Simulation summary

* Ag$_2$CuSbS$_4$ (space group I$\bar{4}$2m, tetragonal): HSE calculated lowest direct bandgap 0.69 eV, calculated band gap including spin-orbit coupling 0.67 eV